{"formula": "Ta", "sg": "Im-3m", "case": "vacancy-mediated Fe diffusion, substitutional on the Ta site, paired with V_Ta", "xc": "r2SCAN meta-GGA", "q_Bader(Fe) at the transition state [e]": -0.35, "magnetic moment of Fe at the transition state [μ_B]": 2.60, "saddle-point relaxation volume [Å^3]": -11.3, "d_min(Fe-Ta) at the TS [Å]": 2.72}
{"formula": "Fe-atom interstitial in amorphous SiCN:H film material with hydrogen concentration of 39 at.%", "case": "charge: 0, configurational average over supercells", "xc": "r2SCAN meta-GGA", "remark": "the glass is a bond-switching model; charge or spin leaves the guest in some cells; an electronic state is unsure", "Bader charge of Fe at the transition state of migration [e]": 0.68, "total magnetisation at the diffusion saddle point [μ_B]": 3.5, "nearest-neighbor distance of Fe at the transition state of migration [Å]": 1.79, "network deformation energy of the glass in the activated state of the diffusion hop [eV]": 2.59}